rVV10 predicts that the Ca_Ta defect in 2H-TaSe2 (1 in 8) has a ΔE_sub of 0.32 eV.
PBEsol+DMFT gives V4Mo3Co in P4/mmm a max. long-lived d moment (PM state) of 0.486 μB and a maximum equal-time d-shell moment of 1.868 μB.
HSE06 gives the (11-20) surface of Bi2SbTe in R-3m (6.9 Å film) an electron work function of 4.49 eV.
HSE06 gives PbFe2HfO6 in Pmn21 (remark: not the ground state) a calculated electronic band gap of 1.87 eV.
PBEsol+D3(BJ) gives GaAlS2Se in Cm a reciprocal of the direction-averaged inverse hole effective mass of 1.040 m0.
r2SCAN+D3(BJ) predicts that a two-dimensional (2D) nanosheet of Sc2S2BrI in Pmm2 (2 layers) has a reciprocal of the direction-averaged inverse hole effective mass of 0.372 m0.
HSE06 predicts that the neutral V_Ir defect in Ru3Ir2Cu2Al3 in P-1 (30-atom cell, from the pure elements) (remark: doubtful: it includes the strain energy of another functional's geometry) has an energy of formation of 1.66 eV.
MS2 predicts that CsBr in P6_3/mmc (remark: doubtful: it includes the strain energy of another functional's geometry) has a heat of formation of -1.94 eV per atom. Measurements on CsBr (Pm-3m) find a formation enthalpy of -395 kJ/mol (298 K).
rVV10 predicts that a neutral Cl-on-Se antisite in C3Se2Cl4 in P21/m (36-atom cell) has a net spin magnetization integrated over the cell of 1 μB and a largest on-site spin moment of 0.169 μB.
LDA predicts that the I_Br defect (site 1 of 2) in Sc4BBr3Cl2 in P-1 (1 in 9) has a density of states within about 0.4 eV of the Fermi energy of 0.410 states/eV per atom.
BEEF-vdW predicts that the Mo_Pt defect in PtS in P4_2/mmc (1 in 16) (remark: doubtful: the moment doesn't fit the electron count, so bands are partly filled on this k-mesh) has a calculated HOMO-LUMO gap of 0.000 eV.
PBEsol predicts that the (101) surface of Sr3Au2Sn in P4/mmm (7.2 Å film) has a γ_surf of 0.75 J m⁻².
PBEsol gives YNiAl2 in Cmcm a density of states within about 0.4 eV of the Fermi energy of 0.471 states/eV per atom, a G_VRH of 59.81 GPa, a Young's modulus (Voigt–Reuss–Hill average) of 149.0 GPa, a ν_VRH of 0.246, a longitudinal sound velocity v_l (polycrystalline) of 6.066 km s⁻¹ and a polycrystalline transverse sound velocity of 3.522 km s⁻¹.
SOGGA predicts that the (001) surface of LaZrCu in Cmcm (9.9 Å film) has an electron work function of 3.34 eV.
HISS gives the (100) surface of UCuBi2 in P4/nmm (4.5 Å film) (remark: not the ground state) a largest on-site spin moment of 2.682 μB.
HISS gives S substituting for I in a sheet of CdI2 (1 in 24) a calculated largest energy gap near the Fermi level of 2.063 eV, a calculated HOMO-LUMO gap of 1.729 eV, a net spin magnetization integrated over the cell of 1 μB and a largest on-site spin moment of 0.690 μB.